| Crystal | Symmetry | Theory | Remark | Result |
|---|---|---|---|---|
| Ga2CaSi2 | P-3m1, no. 164 | PBEsol | - | lowest optical phonon frequency at Γ (imaginary shown as negative) 47.67 cm-1 |
| ZnSnO2 | I41/amd, no. 141 | r2SCAN | doubtful: the gap is so narrow that the bands may be inverted | CBM effective mass 0.17 m_0 |